Calculated properties

| Formula | Space group | Theory | Logarithmic volume derivative of the magnetic moment | Hydrostatic bulk modulus [GPa] |
|---|---|---|---|---|
| tetragonal Ni5 P1 Sb1 | P4/mmm | r²SCAN | 7.77 | 193 |
| trigonal Cr1 Fe1 Ir1 O6 | P3̄1c | r²SCAN+U | 0.49 | 188 |
| trigonal Ba2 Cu1 O2 Se2 Zn1 | P3m1 | r²SCAN | 1.36 | 54.8 |
| TaCoAl | P-62m | r²SCAN | 1.05 | 198 |
| tetragonal B1 Ca1 Co1 N1 | P4/nmm | r²SCAN | 1.10 | 135 |
| V4Cr2Al3C3 | C2/c | r²SCAN | 3.48 | 164 |
| tetragonal Ni4 Pt3 | I4/mmm | r²SCAN | 1.07 | 230 |
| monoclinic Ga1 La3 O1 | C2/m | r²SCAN+rVV10 | 0.82 | 35.1 |